Simulation summary

vacant O site near the boundary between non-crystalline Al2O3 and non-crystalline InGaZn4O7, depth in a-Al2O3 = 0.4 Å, relative to interface 2 by TASK (remark: one site in one model; one charge is only metastable; a nearby site is lower; a lower state of another sort isn't counted; includes a wider rearrangement of the stack; an unsure charge correction; a lower structure may be missing; the same calculation in HSE06 missed its lab check) => transition level above valence band of amorphous InGaZn4O7 (+2/+1) 2.41 eV
O vacancy with 2 N in place of 2 O beside it near the interface of amorphous HfO2 on amorphous InGaZn4O7, depth in a-InGaZn4O7 = 0.6 Å, relative to interface 1 by HISS (remark: one site in one model; a metastable level in HSE06; a nearby site is lower; a lower state of another sort isn't counted; the defect moves or rebonds away from this site; includes a wider rearrangement of the stack; an unsure charge correction; the same calculation in HSE06 missed its lab check) => transition level above valence band of amorphous InGaZn4O7 (+3/+2) 1.25 eV